Computed values

We ran r2SCAN+rVV10 on KInSe [Cmcm] and found that its formation energy is -0.98 eV/atom.
We ran r2SCAN + SOC on As<sub>2</sub>Te<sub>2</sub>S [P-1] and found that its valence spin splitting is 0.00 meV, its valence spin splitting coefficient α is 0.00 eV Å, its conduction spin splitting is 0.00 meV and its conduction spin splitting coefficient α is 0.00 eV Å.
When Gd2PtAl6Si4 [R-3m] is calculated with DFT-r2SCAN, the reflectance (450 nm) is 48 %, the reflectance (550 nm) is 50 %, the reflectance (633 nm) is 52 % and the reflectance (650 nm) is 52 %.
We ran r2SCAN shifted to the HSE06 gap on Y2Ag3SbSe6 [C2/m] and found that its refractive index at long wavelengths is 3.31, its electronic permittivity is 11.0, its refractive index at 589 nm is 4.51, its birefringence at long wavelengths is 0.217, its birefringence at 589 nm is 0.767 and its onset of direct absorption at 1 per μm is 1.87 eV.
We ran DFT-r2SCAN on CuPSe<sub>2</sub> [Pnma] and found that its interband ε2 (0.5 eV) is 8.4, its interband ε2 (0.75 eV) is 4.7, its interband ε2 (1 eV) is 4.7, its interband ε2 (1.25 eV) is 6.8, its interband ε2 (1.5 eV) is 4.2 and its interband ε2 (2 eV) is 3.4.
We ran r2SCAN+rVV10 on C<sub>4</sub>H<sub>5</sub>O<sub>4</sub>NS [P-1] and found that its gap slope with pressure is -146 meV/GPa, its calculated gap slope with log volume is 1.93 eV, its calculated least direct gap slope with log volume is 1.50 eV and its hydrostatic bulk modulus is 13.3 GPa.
When Ba<sub>2</sub>Ag<sub>2</sub>CuMgF<sub>14</sub> [P-1] is calculated with r2SCAN+U, the formation energy is -2.60 eV/atom.
When Ba3Ga3N5 [P-1] is calculated with DFT-r2SCAN, the bulk over shear modulus is 2.40, the longitudinal sound speed is 4.85 km/s, the transverse sound speed is 2.51 km/s, the mean sound speed is 2.81 km/s, the Debye temperature is 326 K and the minimum lattice thermal conductivity is 0.83 W/(m K).
When PbIn6Cl8 [R-3] is calculated with r2SCAN+rVV10, the formation energy is -1.04 eV/atom.
When C<sub>28</sub>H<sub>28</sub>CuN<sub>2</sub>O<sub>8</sub> [P-1] is calculated with r2SCAN+rVV10, the bulk modulus is 10 GPa.
We ran DFT-r2SCAN on Ti<sub>2</sub>Ge [P-62m] and found that its unscreened plasma energy of free electrons is 2.65 eV, its least unscreened plasma energy over polarisations is 1.64 eV, its lowest plasmon is 18.17 eV, its plasmonic quality −ε1/ε2 at 633 nm is 0.30, its sunlight absorbed by an opaque piece is 45 % and its daylight through a 10 nm film is 34 %.
We ran DFT-r2SCAN on RaLaMgRuO<sub>6</sub> [I-4] and found that its quadrupole coupling size (Ru) is 8.58 MHz and its highest NQR line (Ru) is 2.57 MHz.
We ran r2SCAN+rVV10 on RbNaCdCl<sub>4</sub> [P2<sub>1</sub>/m] and found that its energy above hull is 95 meV/atom, its cohesive energy is 3.05 eV/atom and its density is 3.00 g/cm³.
When RbBa<sub>2</sub>CrCl<sub>8</sub> [P-1] is calculated with r2SCAN+U+rVV10, the net magnetic moment is 0.00 μB/atom.
We ran DFT-r2SCAN on HoErO2S [P3m1] and found that its electron density of states mass is 1.1 m_e, its effective density of conduction states at 300 K is 2.7e+19 per cm³, its distance to the next conduction band is 2.28 eV, its hole mass is 1.1 m_e, its hole density of states mass is 2.8 m_e and its effective density of valence states at 300 K is 1.2e+20 per cm³.
We ran DFT-r2SCAN on WRh<sub>4</sub>Pt<sub>4</sub> [P1] and found that its field gradient Vzz (W) is -2.87 ×10²¹ V/m² and its field gradient's asymmetry (W) is 0.86.